Calculated properties

Formula  Space group  Case  Functional  Result
ScGa3O6  R3, No. 146  -  PBE0  static dielectric constant 16
LuZrN2  Pmma, No. 51  -  r2SCAN meta-GGA  net magnetic moment 0.0 μB per atom
Ba3MnTa2O9  P-3m1, No. 164  -  r2SCAN meta-GGA  largest atomic moment 4.19 μB; magnetisation 0.00 T; lead of parallel spins over the best other order -5 meV per magnetic atom
Ti6RuTe2  P-62m, No. 189  -  r2SCAN meta-GGA  bulk modulus 130 GPa
Bi3Ge5PoO15(BO3)  P1, No. 1  -  r²SCANh  calculated least direct gap 4.54 eV; density 6.08 g/cm³
KLaNi4As4  P4/mmm  -  r2SCAN meta-GGA  volume 19 Å³ per atom
Al2SnO4  Cm, No. 8  -  r2SCAN meta-GGA  formation energy -2.6 eV per atom
TiWMo6Co8Si8  Pm, No. 6  -  r2SCAN meta-GGA  shear modulus 166 GPa; Young's modulus 415 GPa
G-phase Hf6Pd16Si7(100) surface  -  -  r2SCAN meta-GGA  surface energy 1.9 J/m²
Zr3O3N2  Cmc21  (023) surface  r2SCAN meta-GGA  surface energy 1.3 J/m²
ZnBe4Se5(102) surface  P21, No. 4  -  r²SCAN+rVV10  surface energy 0.6 J/m²
BaBe3O4  P-62c, No. 190  -  r2SCAN meta-GGA  density 4.39 g/cm³; cohesive energy 6.04 eV/atom
lithiated spinel LiTiO2  -  -  r2SCAN meta-GGA  formation energy -2.8 eV per atom
Y7MoSi8O28  P1, No. 1  -  HSEsol  density 4.25 g/cm³; energy above competing phases 35 meV/atom
K12Ti11RuS30  P1, No. 1  -  r²SCANh  volume 24 Å³ per atom
Sc2Ti2N3  R-3m, No. 166  non-spin-polarized  r2SCAN meta-GGA  density 4.56 g/cm³; cohesive energy 6.30 eV/atom; states at Fermi level 0.593 per eV per atom